Simulation summary

r2SCAN run on reduced-density amorphous InGaZnO₄ (ρ = 4.75 g cm⁻³), 7 non-hydroxyl O atoms (those within 4 Å of the defect) at interstitial H (charge +1; as a hydroxyl; nearest metals In at 2.6 Å, In at 2.6 Å, Zn at 3.7 Å, Zn at 3.7 Å and Zn at 3.8 Å) (remark: not checked against measurements; a learned potential made the glass; without the cell's charged background, about 0.2 eV higher per unit of positive charge) finished: mean initial-state chemical shift in O 1s binding energy with respect to the same sites in the defect-free host = 0.01 eV